r2SCAN gives sulfur at the oxygen position in Cd2 La2 O2 P1 Sb1 [#99] (sublattice concentration 1/8) (remark: doubtful) a substitutional energy of 3.55 eV.
PBEsol predicts that phosphorus at the arsenic position in As1 Cu3 Pd4 [#139] (sublattice concentration 1/4) has a substitutional energy of -0.23 eV.
PBEsol predicts that selenium at the phosphorus position in Ba4 P2 S1 [#141] (sublattice concentration 1/8) has a substitutional energy of -1.47 eV.
HSE06 predicts that tin at the chromium position in cubic Laves phase NbCr2 (sublattice concentration 1/16) has a substitutional energy of -0.88 eV.
HSE06 gives S substituting for Te in MgPd7As2Te2 [I4/mmm] (1 in 4) (remark: doubtful: it includes the strain energy of another functional's geometry) a substitutional energy of 0.98 eV.
r²SCAN+D3(BJ)-ATM predicts that phosphorus at the tellurium position (site 3 of 4) in Cd5 Mg1 S2 Te4 [#156] (sublattice concentration 1/12) (remark: doubtful: it includes the strain energy of another functional's geometry) has a substitutional energy of 1.52 eV.
r²SCAN+rVV10 predicts that silver at the cadmium position in Cd1 Hg3 S1 Te3 [#38] (sublattice concentration 1/4) has a substitutional energy of 1.22 eV.
MACE-MPA-0 (machine-learned potential) gives V substituting for W in WMoS2Se2 [Pmn21] (1 in 4) (remark: doubtful: it includes the strain energy of another functional's geometry) a substitutional energy of -0.08 eV.
MACE-MPA-0 (machine-learned potential) predicts that arsenic at the tellurium position (4-fold site) in Sc2 Te3 [#2] (sublattice concentration 1/18) has a substitutional energy of 0.91 eV.
HSE06 predicts that selenium at the phosphorus position in Mg1 P1 Sr3 [#221] (sublattice concentration 1/8) (remark: doubtful) has a substitutional energy of -1.28 eV.
rev-vdW-DF2 gives arsenic at the sulfur position (site 1 of 3) in Hf1 S6 Sn2 [#164] (sublattice concentration 1/24) a substitutional energy of 1.94 eV.
r2SCAN gives germanium at the arsenic position in As1 Sn2 Te1 [#160] (sublattice concentration 1/7) a substitutional energy of 0.65 eV.